Computed values

Compound	Symmetry	Case	Method	Remark	Result
gas-phase reaction HfF(OH)3 → HfF(OH)2 + OH	-	-	a collision-limit estimate on PBE0-D3(BJ)	not checked against measurements	log10 of an upper bound on the high-pressure rate constant in s⁻¹ (200 °C) -40.5; log10 of an upper bound on the high-pressure rate constant in s⁻¹ (300 °C) -30.5; log10 of an upper bound on the high-pressure rate constant in s⁻¹ (400 °C) -23.5
complex of F with a Si dangling bond (three Si neighbors) in the vicinity of the Si(001)/Al2O3 interface	-	0.9 Å into the Si from interface 1, the upper (001) face of Si against Al2O3	HSE	one site in one model; the passivant also bonds to other atoms	net spin moment (charge state 0) 0.00 μB; length of the F atom's shortest bond, to Si (charge state 0) 1.665 Å; intrinsic atomic orbital (IAO) charge of the F atom (charge state 0) -0.46 e
cubic BAs	-	B-site vacancy, net spin 3 μB at charge 0 and 2 μB at charge -1	r²SCAN	the spin is unsure; such values missed their lab check	relaxation energy (charge 0, from the geometry of charge -1) 0.11 eV; Huang Rhys factor (charge 0, from the geometry of charge -1) 5.2; effective phonon energy (charge 0, along the 0/-1 configuration coordinate) 21 meV; relaxation energy (charge -1, from the geometry of charge 0) 0.07 eV; Huang Rhys factor (charge -1, from the geometry of charge 0) 3.5; effective phonon energy (charge -1, along the 0/-1 configuration coordinate) 19 meV
gaseous Mo(PMe3)2	-	name: bis(trimethylphosphine)molybdenum	B2GP-PLYP-D3(BJ)//ωB97X-D3(BJ)	-	electronic energy of the triplet relative to the quintet 0.17 eV
Cu(111) (clean surface)	-	AlCl3 adsorbed on a full inhibitor layer of butanethiol (bound by BuSH → C4H9S* + ½ H2; 6.1 per nm²), 1.48 nm² cell, gas at 10 Pa	transition-state theory on optB88-vdW//r2SCAN+rVV10	not checked against measurements; with estimated vibrations	log10 of the equilibrium fractional coverage by the intact molecule, ignoring reactions (250 °C) -7.8
a-InGaZnO4 (cooling rate 3 K/ps)	-	O atom (bonded to 1 In and 2 Ga at 1.81 to 2.10 Å), defect-free, quenched sample 3	r²SCAN	such values missed their lab check; a learned potential made the glass	quadrupole coupling C_Q of ¹⁷O 3.67 MHz; field-gradient asymmetry η 0.16
gaseous CH2FCl	-	name: chlorofluoromethane	ωB97X-D3(BJ)	-	C-H distance (center to ligand) 1.089 Å; C-F distance 1.364 Å; C-Cl distance 1.767 Å; Cl-C-F angle 110 degrees; Cl-C-H angle 108 degrees; F-C-H angle 109 degrees
Sm-doped m-HfO2 (P21/c), 12.5 cat% Sm, with 3.12% compensating O vacancies	-	stress-free, one quasi-random Hf28Sm4O62 cell	GGA-PBEsol	not checked against measurements	shortest edge of the pseudocubic cell 5.158 Å; middle edge of the pseudocubic cell 5.212 Å; longest edge of the pseudocubic cell 5.312 Å
α-quartz SiO2	No. 154	F–Mg defect pair (F_O–Mg_Si), charge -1	r²SCAN	such values missed their lab check	initial-state Si 2p binding-energy shift from the perfect crystal (one atom 3.3 Å from the defect's centre) -1.80 eV; initial-state O 1s binding-energy shift from the perfect crystal (one atom 3.4 Å from the defect's centre) -0.64 eV; initial-state Si 2p binding-energy shift from the perfect crystal (mean over 2 atoms 3.5 Å from the defect's centre) -1.77 eV; initial-state O 1s binding-energy shift from the perfect crystal (one atom 3.5 Å from the defect's centre) -0.23 eV; initial-state O 1s binding-energy shift from the perfect crystal (one atom 3.8 Å from the defect's centre, the lower in value of 2 sorts there) -1.12 eV; initial-state O 1s binding-energy shift from the perfect crystal (one atom 3.8 Å from the defect's centre, the higher in value of 2 sorts there) -0.58 eV
bare Mo(110)	-	inhibitor layer of aniline (bound by aniline → C6H6N* + ½ H2), 1.54 nm² cell	rev-vdW-DF2//r2SCAN+rVV10	r2SCAN+rVV10 missed its lab check on layers' densities and losses	saturation coverage (until sites run out or further molecules gain over 2.0 eV less than the first) 2.6 molecules per nm²
polar orthorhombic ZrO2 (space group 29) with a cation-site Ti fraction of 3.12%	-	stress-free, one quasi-random Zr31TiO64 cell, single domain, axis 1 the long one and 3 along the polarization as counted from fluorite	HSE	not checked against measurements	elastic constant C11 317 GPa; elastic constant C22 393 GPa; elastic constant C33 389 GPa; elastic constant C23 123 GPa; elastic constant C13 84 GPa; elastic constant C12 116 GPa
isolated slab with 8 metal-atom layers built from bulk P21/c Hf0.5Zr0.5O2 in the (-101) orientation	-	Hf and Zr in alternate planes, with 1 HCl taken up on each face per 35 Å² cell	r2SCAN+rVV10	not checked against measurements	effective coordination number in cation layer 1 (counted from the surface, mean of both faces) 5.8; effective coordination number in cation layer 2 (counted from the surface, mean of both faces) 6.7; effective coordination number in cation layer 3 (counted from the surface, mean of both faces) 6.7; effective coordination number in cation layer 4 (counted from the surface, mean of both faces) 6.8